{"compound": "Rb₂PbCl₄", "space_group": "C2/m", "method": "PBEsol", "remark": "doubtful", "m_h* (harmonic average over directions) [m_0]": 1.911}
{"compound": "AgInTeSe", "space_group": "P1", "system": "P1 order with 58% unlike pairs", "method": "r2SCAN", "m_h* (harmonic average over directions) [m_0]": 0.155, "energy per atom referenced to the I212121 atomic arrangement [meV atom⁻¹]": -0.571}
{"compound": "ordered SrZr₀.₅Ti₀.₅O₃", "space_group": "C2/m", "method": "SOGGA11", "remark": "doubtful", "m_h* (harmonic average over directions) [m_0]": 1.827}
{"compound": "RbLiSnF₆", "space_group": "P312", "method": "r2SCAN", "remark": "doubtful", "m_h* (harmonic average over directions) [m_0]": 7.759}
{"compound": "Cs2ScI5", "space_group": "P4/mmm", "system": "+1.5% uniaxial strain along [001], other dimensions held", "method": "LAK", "remark": "doubtful", "m_h* (harmonic average over directions) [m_0]": 0.902}
{"compound": "Al₄BAs₅", "space_group": "I4̄m2", "system": "at the lattice parameters of Al₄BP₅", "method": "PBEsol", "m_h* (harmonic average over directions) [m_0]": 0.267}
{"compound": "ordered Al₂Sn₀.₅Si₀.₅S", "space_group": "I4̄", "method": "mBJ", "m_h* (harmonic average over directions) [m_0]": 0.484}
{"compound": "AgCu₂PSe₄", "space_group": "I4̄2m", "method": "r2SCAN", "m_h* (harmonic average over directions) [m_0]": 0.209}
{"compound": "LiBrI₆", "space_group": "R3̄m", "method": "HSE06", "remark": "doubtful", "m_h* (harmonic average over directions) [m_0]": 1.600}
{"compound": "YAlGeO₅", "space_group": "Pbam", "method": "r2SCAN", "remark": "doubtful", "m_h* (harmonic average over directions) [m_0]": 1.777}
{"compound": "Y₂SeO₆", "space_group": "I4̄2m", "system": "ε_biax = -3% in the (110) plane, all other strains zero", "method": "GLLB-SC", "remark": "doubtful", "m_h* (harmonic average over directions) [m_0]": 1.872}
{"compound": "ordered SnS₀.₅Se₁.₅", "space_group": "P1̄", "method": "r2SCAN+D3(BJ)", "remark": "doubtful", "m_h* (harmonic average over directions) [m_0]": 1.134}
{"compound": "W₃S₅Se", "space_group": "P3m1", "method": "GFN1-xTB (tight binding)", "remark": "doubtful: it relaxed to a cell whose proportions differ from the given one's by over 8%", "m_h* (harmonic average over directions) [m_0]": 0.715, "Voigt–Reuss–Hill shear modulus [GPa]": 39.85, "isotropic Young's modulus in the Voigt–Reuss–Hill (VRH) scheme [GPa]": 98.29, "C11 [GPa]": 205.0, "C12 [GPa]": 36.49}
{"compound": "In₂PbCl₂Br₂", "space_group": "C2/m", "system": "(001) plane strained biaxially by +1.2%", "method": "rVV10", "m_h* (harmonic average over directions) [m_0]": 0.716, "strain energy per atom [meV atom⁻¹]": 0.395, "mean in-plane normal stress in the tension-positive convention [GPa]": 0.163}
{"compound": "ordered LaInO₂I₁.₅Br₀.₅", "space_group": "I4mm", "method": "rev-vdW-DF2", "remark": "doubtful: two programs disagree under rev-vdW-DF2", "m_h* (harmonic average over directions) [m_0]": 0.547}
{"compound": "GaAl₆NP₆", "space_group": "Cm", "method": "r2SCAN", "m_h* (harmonic average over directions) [m_0]": 0.446}
{"compound": "C₆Al₂Cl₁₀N₂S₄", "space_group": "P1̄", "system": "at 0.5 GPa", "method": "LDA", "m_h* (harmonic average over directions) [m_0]": 2.359}
{"compound": "magnesium gallium selenide (MgGa₂Se₄)", "space_group": "P4̄2m", "system": "at the lattice parameters of MgIn₂Se₄", "method": "MS-B86bl", "remark": "doubtful", "m_h* (harmonic average over directions) [m_0]": 0.637}
{"compound": "InGaAl₂BP₅", "space_group": "Cm", "method": "PBEsol", "m_h* (harmonic average over directions) [m_0]": 0.409}
{"compound": "stannous bromide (SnBr₂)", "space_group": "Pnma", "system": "+3% uniaxial strain parallel to [001]", "method": "r2SCAN+rVV10", "m_h* (harmonic average over directions) [m_0]": 1.553, "strain energy per atom [meV atom⁻¹]": 0.781, "uniaxial stress (tension positive) [GPa]": 0.249}
{"compound": "ordered Mg₀.₂Cd₀.₄Zn₀.₄O", "space_group": "P1", "system": "(001) plane strained biaxially by -2%", "method": "PBEsol", "remark": "doubtful: it relaxed to a cell whose proportions differ from the given one's by over 8%", "m_h* (harmonic average over directions) [m_0]": 0.343, "strain energy per atom [meV atom⁻¹]": 2.849, "mean in-plane normal stress in the tension-positive convention [GPa]": -1.725}
{"compound": "Cd5ZnSSe5", "space_group": "P3m1", "system": "-2% biaxial strain in the (0001) plane", "method": "r2SCAN", "m_h* (harmonic average over directions) [m_0]": 0.296, "strain energy per atom [meV atom⁻¹]": 6.381, "mean in-plane normal stress in the tension-positive convention [GPa]": -1.744}
{"compound": "Cs₂SI₂Br₄", "space_group": "I4/mmm", "method": "r2SCAN", "remark": "doubtful", "m_h* (harmonic average over directions) [m_0]": 0.946}
{"compound": "MgZn3Se3Te", "space_group": "Amm2", "method": "r2SCAN-L", "m_h* (harmonic average over directions) [m_0]": 0.300}